DFT results

low-density non-crystalline InGaZnO4 (mass density 5.53 g/cm³), Zn atom (bonded to 4 O at 1.92 to 2.03 Å), quenched structure 3, no defects
functional: LAK on r²SCAN geometries
remark: such values missed their lab check; a learned potential made the glass; the sign means little, as η is near 1
quadrupole coupling C_Q of ⁶⁷Zn: -15.0 MHz